r2SCAN run on Cu [Fm3̄m, No. 225], ordered alloy with Ag substituting for 1 of 16 Cu atoms, charge-neutral Cu₁₅Ag supercell (Im-3m) under uniaxial tensile stress along [110] finished: transverse strain (along [001], at 1% tensile strain) = -0.8 %, transverse strain (along [001], at 2.5% tensile strain) = -2.1 %, transverse strain (along [001], at 5% tensile strain) = -4.4 %, transverse strain (along [001], at 6.2% tensile strain) = -5.7 %, transverse strain (along [001], at 7.5% tensile strain) = -7.0 %, transverse strain (along [001], at 8.1% tensile strain) = -7.7 %
r2SCAN run on SiC [F-43m], in tension along [221], other stresses relaxed finished: transverse strain (perpendicular to the load and to [1-10], at 15% tensile strain) = -3.1 %, transverse strain (perpendicular to the load and to [1-10], at 17.5% tensile strain) = -3.3 %, transverse strain (perpendicular to the load and to [1-10], at 18.1% tensile strain) = -3.4 %, transverse strain (perpendicular to the load and to [1-10], at 18.8% tensile strain) = -3.4 %, transverse strain (perpendicular to the load and to [1-10], at 20% tensile strain) = -3.4 %